Computed values

bare Ru(0001) versus 4H-SiC(0001), with one OH on each top Si atom, initial uptake of bis(ethylcyclopentadienyl)ruthenium after the inhibitor (dimethylamino)trimethylsilane (100 Pa; a full layer wherever it stays), precursor at 10 Pa by transition-state theory on r2SCAN+rVV10 (no better than guessing on published processes) (remark: this method missed its lab check on sticking probabilities; first steps on ideal surfaces, not a film's selectivity; this approach missed its lab check on selectivity; uptake on Ru(0001) is rough; uptake on hydroxylated SiC may be too high) → lg of the uptake rate on Ru(0001) relative to that on hydroxylated SiC, at 150 °C 25.9, lg of the uptake rate on Ru(0001) relative to that on hydroxylated SiC, at 250 °C 20.9, lg of the uptake rate on Ru(0001) relative to that on hydroxylated SiC, at 350 °C 17.5